Computed values

compound & symmetry & system & method & remark & result \\
\hline
Ni$_3$CuAl$_4$ & Im$\bar{3}$m & neutral Al$_{Cu}$, 32 atoms per supercell & LDA & - & D(E) averaged from about 0.4 eV below to about 0.4 eV above E$_F$ 0.306 states/eV per atom \\
CuAl2O4 & Fd-3m & B substituting for Al, 1 in 16 & r²SCAN+D3(BJ)-ATM & - & D(E) averaged from about 0.4 eV below to about 0.4 eV above E$_F$ 0.141 states/eV per atom; spin polarization near E$_F$ -92.70 %; total spin magnetic moment of the cell 8 μ_B; maximum local spin moment 0.705 μ_B \\
SrCu$_3$O$_4$ & P4/mmm & neutral Ar$_{i}$, 32 atoms per supercell & BEEF-vdW & - & D(E) averaged from about 0.4 eV below to about 0.4 eV above E$_F$ 0.398 states/eV per atom; spin polarization near E$_F$ 4.10 %; total spin magnetic moment of the cell 1.768 μ_B; maximum local spin moment 0.422 μ_B \\
SrLa$_4$Te$_5$ & I4/mmm & - & MACE-MPA-0 (machine-learned potential) & without LO-TO splitting & top zone-centre optical mode 142 cm-1 \\
FeCoNi & Pnma & (0 0 1)-oriented surface, film thickness 11.2 Å & HSE & - & work function 3.89 eV \\
InSn$_2$Se$_4$ & I$\bar{4}$2d & (1 1 0)-oriented surface, film thickness 7.0 Å & PET-MAD-S 1.6 (machine-learned potential) & - & surface energy γ 0.30 J/m^2 \\
ScTiIr & P31m & neutral V$_{Sc}$, 27-atom host supercell, chemical potentials taken from the elemental phases & rev-vdW-DF2 & doubtful: it includes the strain energy of another functional's geometry & E$_{form}$ 3.56 eV \\
MgSc$_2$MnO$_6$ & R$\bar{3}$ & (11$\bar{2}$0)-oriented surface, film thickness 7.9 Å & GGA-PBEsol & - & maximum local spin moment 2.513 μ_B \\